Simulation summary

Nb$_6$CuAs$_2$ (space group P-62m); PBEsol (remark: doubtful: the cell is unstable against strain in DFT); second-order elastic constant C$_{11}$: 194.5 GPa; second-order elastic constant C$_{12}$: 272.6 GPa; second-order elastic constant C$_{13}$: 143.2 GPa; second-order elastic constant C$_{33}$: 267.8 GPa; second-order elastic constant C$_{44}$: 82.42 GPa
TiIrCoSi (space group F-43m); SevenNet-0 (machine-learned potential) (remark: not the ground state); second-order elastic constant C$_{11}$: 214.9 GPa; second-order elastic constant C$_{12}$: 221.7 GPa; second-order elastic constant C$_{44}$: 15.93 GPa